compound; space group; case; functional; remark; result
ZrN; Fm-3m; (110) surface, 16.2 Å slab, relaxed in the 1×1 cell, cut between atomic planes 1.62 Å apart, with Zr and N outermost on both sides, for the Zr atom 1.47 Å below the outermost atom; r²SCAN; r2SCAN probably overstates the clean faces' magnetism; "out-of-plane displacement Δz from the bulk site (positive outward) 0.09 Å; in-plane shift Δr∥ from the bulk lattice site 0.00 Å; Bader charge 2.09 e; shortest Zr-N interatomic distance 2.14 Å; site-resolved magnetic moment 0.01 Bohr magnetons"
Ti; P63/mmc; (10-11) surface, 15.6 Å slab, relaxed in the 1×1 cell, cut between atomic planes 1.86 Å apart, for the Ti atom 2.46 Å below the outermost atom; r²SCAN; "in r2SCAN the structure is unstable, or nearly so, even before it's strained; r2SCAN probably overstates the clean faces' magnetism"; "out-of-plane displacement Δz from the bulk site (positive outward) 0.04 Å; in-plane shift Δr∥ from the bulk lattice site 0.02 Å; d_min(Ti-Ti) 2.789 Å; site-resolved magnetic moment 0.00 Bohr magnetons"
nickel; Fm-3m; surface step with line direction [010] on the (100) plane, unreconstructed monolayer-high step modeled by a (301) vicinal slab with 5.2 Å terraces, at the Ni site having 8 neighbors within a radius of 2.94 Å; GGA-PBEsol; -; "z − z_bulk (z along the outward normal of the vicinal surface) -0.08 Å; average relative bond-length change Δd/d_bulk -1.6 %; mean energy of the filled d states (EF set to zero) -1.76 eV; site-resolved magnetic moment 0.72 Bohr magnetons"
hafnium disilicide; Cmcm; (110) surface plane, C49 structure, axes c < a < b, 17.7 Å slab, relaxed in the 1×1 cell, cut between atomic planes 0.70 Å apart, with Si outermost on both sides, on one of the slab's two faces, for the Si atom 0.61 Å below the outermost atom; r²SCAN; "r2SCAN probably overstates the clean faces' magnetism; may depend on the slab's thickness; the slab may have begun to change phase, so it may depend on the thickness"; "out-of-plane displacement Δz from the bulk site (positive outward) 0.10 Å; in-plane shift Δr∥ from the bulk lattice site 0.38 Å; Bader charge -0.66 e; d_min(Si-Si) 2.328 Å; site-resolved magnetic moment 0.00 Bohr magnetons"